Computed values

HISS run on BaVAsO6 in P312, (11-20) surface, 10.0 Å film finished: calculated E_g^dir = 4.644 eV
r²SCAN+SOC run on (100)-oriented YGa4 surface in Imma, film thickness 8.8 Å (remark: doubtful: it includes the strain energy of another functional's geometry) finished: E_surf = 0.88 J/m²